Calculated properties

## Ni2PtMn (space group P4/mmm), on the lattice of Ni2PtPd
SOGGA results
density of states within about 0.2 eV of the Fermi energy: 1.118 states/eV per atom
Fermi velocity averaged over the Fermi surface: 2.600 10⁵ m/s
electron spin polarization in an energy window around E_F: 13.11 %
highest spin magnetic moment among all atomic sites: 3.413 μ_B

## Ta8Al (space group I4/mmm), -1% isotropic strain within the (001) plane
DFT-LDA results
density of states within about 0.2 eV of the Fermi energy: 1.051 states/eV per atom